{"compound": "rhombohedral Be1 F12 Rb2 Zn3", "space_group": "R3̄m, no. 166", "method": "r2SCAN meta-GGA", "net magnetization [μ_B/atom]": 0.11}
{"compound": "orthorhombic Ba2 Cu3 O7 Yb1", "space_group": "Pmmm, no. 47", "method": "r2SCAN meta-GGA", "net magnetization [μ_B/atom]": 0.00}
{"compound": "monoclinic Ag2 S3 U1", "space_group": "C2/m, no. 12", "method": "r2SCAN meta-GGA", "net magnetization [μ_B/atom]": 0.33}
{"compound": "tetragonal Br6 Cr1 Rb4", "space_group": "P4/mnc, no. 128", "method": "r2SCAN+U+rVV10", "net magnetization [μ_B/atom]": 0.36}
{"compound": "orthorhombic Au1 Ba2 Sr1", "space_group": "Cmcm, no. 63", "method": "r2SCAN meta-GGA", "net magnetization [μ_B/atom]": 0.09}
{"compound": "LiBa2OsO6", "space_group": "Fm-3m", "method": "r2SCAN meta-GGA", "net magnetization [μ_B/atom]": 0.10}
{"compound": "monoclinic Br5 Na1 Np1", "space_group": "C2/c, no. 15", "method": "r2SCAN+rVV10", "net magnetization [μ_B/atom]": 0.00}
{"compound": "TlRhNpSe3", "space_group": "Cmcm", "method": "r2SCAN+rVV10", "net magnetization [μ_B/atom]": 0.00}
{"compound": "yttrium iron garnet (Y₃Fe₅O₁₂)", "method": "r2SCAN+U", "net magnetization [μ_B/atom]": 0.25, "measured": "saturation moment per atom 0.25 μB (garnet, approximate value)"}
{"compound": "triclinic Br2 Fe1 O3 Sb2", "space_group": "P1̄, no. 2", "method": "r2SCAN+U+rVV10", "net magnetization [μ_B/atom]": 0.00}
{"compound": "monoclinic Al3 C3 Mn4 Ta2", "space_group": "C2/c, no. 15", "method": "r2SCAN meta-GGA", "net magnetization [μ_B/atom]": 0.00}
{"compound": "tetragonal Ni14 Ta1 Ti1", "space_group": "P4/mmm, no. 123", "method": "r2SCAN meta-GGA", "net magnetization [μ_B/atom]": 0.35}